DFT results

Within r2SCAN+rVV10, a surface O atom (bonded to Hf, and to Si of the adsorbate; accepting an H bond from O; level with the adsorbate-free surface's top heavy atom) beside the adsorbed product of the step O-Si(OEt)3* + H2O → O-Si(OH)(OEt)2* + EtOH (earlier: Si(OEt)4 binds at O-H and loses OEt as EtOH) on surface-hydroxylated m-HfO2(-111) (2.3 OH_t and 2.3 OH_br per nm²) (coverage 0.76 per nm²) (remark: the product may have lower forms) is found to have a length of the O–Hf bond of 2.04 Å, an O–Si bond length to the adsorbate of 1.64 Å and a length of the hydrogen bond accepted from oxygen, measured between H and the acceptor of 1.99 Å.